[DFT (r2SCAN)] Nb2O5 [P2/m]: calculated Kane energy of the transition across the least direct gap = 0.01 eV
[DFT (r2SCAN)] NaAgTa2O6 [No. 146], gap: HSE06, wavelength: 1310, thickness: 500: calculated Kane energy of the transition across the least direct gap = 0.17 eV
[r²SCAN+rVV10] RbAuSe [No. 51]: calculated Kane energy of the transition across the least direct gap = 0.03 eV, calculated height of the onset of absorption above the band gap = 0.28 eV
[DFT (r2SCAN)] Ca3SnH2 [Cmcm]: calculated Kane energy of the transition across the least direct gap = 0.00 eV
[DFT (r2SCAN)] germanium arsenide (GeAs) [No. 10]: calculated Kane energy of the transition across the least direct gap = 1.90 eV, calculated height of the onset of absorption above the band gap = 0.66 eV
[DFT (r2SCAN)] BST50 (BaSrTi2O6) [No. 225]: calculated Kane energy of the transition across the least direct gap = 0.00 eV
[r²SCAN+rVV10] LiSrP [P4/nmm]: calculated Kane energy of the transition across the least direct gap = 3.50 eV
[r²SCAN+rVV10] Sr2Sb2O2S3 [C2/m]: calculated Kane energy of the transition across the least direct gap = 1.30 eV
[DFT (r2SCAN)] sodium hexafluorohafnate (Na2HfF6) [No. 162], gap: HSE06, wavelength: 589, thickness: 500: calculated Kane energy of the transition across the least direct gap = 1.91 eV
[DFT (r2SCAN)] AsPSe3 [No. 143], gap: HSE06, wavelength: 589, thickness: 50: calculated Kane energy of the transition across the least direct gap = 0.13 eV
[r²SCAN+rVV10] niobium oxide dichloride (NbOCl2) [No. 5], gap: HSE06, wavelength: 468, thickness: 500: calculated Kane energy of the transition across the least direct gap = 0.00 eV
[DFT (r2SCAN)] Li4Cd3ZnP4 [No. 121], gap: HSE06, wavelength: 1550, thickness: 500: calculated Kane energy of the transition across the least direct gap = 6.78 eV
[r²SCAN+rVV10] K2HgSe2 [I4/mmm]: calculated Kane energy of the transition across the least direct gap = 0.00 eV
[DFT (r2SCAN)] Ca2SbN3 [No. 12]: calculated Kane energy of the transition across the least direct gap = 2.03 eV
[r²SCAN+rVV10] thallium hexachloroplatinate (Tl2PtCl6) [No. 225], gap: HSE06, wavelength: 589, thickness: 500: calculated Kane energy of the transition across the least direct gap = 0.00 eV
[r²SCAN+rVV10] RaTeI [P4bm]: calculated Kane energy of the transition across the least direct gap = 0.12 eV